First-principles data

DFT (r2SCAN) run on (100) face of Si₀.₅Ge₀.₅ with a dimer reconstruction of 2×1 periodicity and one chemisorbed chlorine per dimer atom, recoil ejection of GeCl from the surface, kick along the outward normal to the group GeCl as a whole, which has 2 Ge-Ge and 1 Ge-Si bonds to the surface and whose Ge lies 2.05 Å below the highest atom, 1.22 nm² cell at 0 K (remark: Bader's method divides the host's own bonds unreliably) finished: net Bader charge of the kicked germanium atom prior to recoil = 0.40 e, avg. Bader charge (bonded Ge neighbors, pre-kick) = -0.20 e, avg. Bader charge (bonded Si neighbors, pre-kick) = 0.89 e
scalar-relativistic ωB97M-V run on isolated system of one neutral arsenic atom and one neutral antimony atom, ΔE = E_pair − ΣE_atom, lowest electronic state identified (remark: not checked against measurements) finished: potential energy of interaction with the atoms 0.7 Å apart = 821.2 eV, potential energy of interaction with the atoms 0.8 Å apart = 501.9 eV, potential energy of interaction with the atoms 0.9 Å apart = 306.3 eV, potential energy of interaction with the atoms 1 Å apart = 189.8 eV, potential energy of interaction with the atoms 1.1 Å apart = 120.4 eV, potential energy of interaction with the atoms 1.2 Å apart = 77.73 eV
scalar-relativistic Hartree-Fock run on isolated system of one neutral phosphorus atom and one neutral yttrium atom, collision: head-on, energy: CM frame, electronic state: lowest found (remark: not checked against measurements) finished: minimum approach distance at an energy of 1 eV = 1.979 angstrom, minimum approach distance at an energy of 3 eV = 1.846 angstrom, minimum approach distance at an energy of 10 eV = 1.608 angstrom, minimum approach distance at an energy of 30 eV = 1.343 angstrom, minimum approach distance at an energy of 100 eV = 1.048 angstrom, minimum approach distance at an energy of 300 eV = 0.774 angstrom
ωB97M-V//ωB97X-D3(BJ) run on gaseous Al(NH2), name: amidoaluminium finished: ground-state spin multiplicity (2S + 1) = 1
ωB97M-V//r2SCAN+rVV10 run on fivefold site of GaF₃(01-12), reaction Ga* + 3 F* + 3 SiI4(g) → Ga vacancy + GaI3(g) + 3 SiFI3(g) at a top Ga atom (originally bonded to 5 F), 2.01 nm^2 surface supercell (remark: r2SCAN+rVV10 missed its lab check on which materials etch) finished: total reaction energy per atom removed = 1.10 eV
optB86b-vdW on r2SCAN geometries run on NV [P-6m2], Al diffusion via vacancies, on the V sublattice, in a pair with one V vacancy (remark: the same calculation in r2SCAN missed its lab check; a structure wasn't relaxed in its final electronic state) finished: activation energy of diffusion at a fixed vacancy concentration = 2.10 eV
hybrid DFT (HSE06) run on single H₂ molecule in an interstitial position in low-density (5.53 g/cm³) amorphous InGaZnO₄ (remark: a learned potential made the glass; not checked against measurements) finished: σ of the lowest single-hop migration energy E_m of H₂ over void-adjacent sites (q = 0) = 0.26 eV, std. dev. among sites neighboring voids of the lowest single-hop activation barrier from H₂ to one metal-coordinated H plus a hydroxyl (charge 0) = 0.24 eV
DFT (r2SCAN) run on Pd [Fm-3m], pure shear stress on the (111) plane in the [11-2] direction (remark: a lower, probably false magnetic state was set aside) finished: d(Pd–Pd) (most elongated Pd–Pd bond, shear strain γ = 14%) = 2.933 angstrom, d(Pd–Pd) (most elongated Pd–Pd bond, shear strain γ = 17.5%) = 2.979 angstrom, d(Pd–Pd) (most elongated Pd–Pd bond, shear strain γ = 18.4%) = 2.990 angstrom, d(Pd–Pd) (most elongated Pd–Pd bond, shear strain γ = 19.2%) = 3.002 angstrom, d(Pd–Pd) (most elongated Pd–Pd bond, shear strain γ = 21%) = 3.026 angstrom, d(Pd–Pd) (most elongated Pd–Pd bond, shear strain γ = 24.5%) = 3.078 angstrom